When triclinic K₄TeO₅ (P1̄, #2) is calculated with DFT-PBE (remark: doubtful), the directional harmonic mean hole mass ⟨1/m_h*⟩⁻¹ is 4.722 m₀.